formula, space group, functional, excess of the smallest direct bandgap over the fundamental bandgap at the DD-r2SCANH level [eV]
I1 P1 Zn2, #122, DD-r2SCANH with spin-orbit coupling, 0.00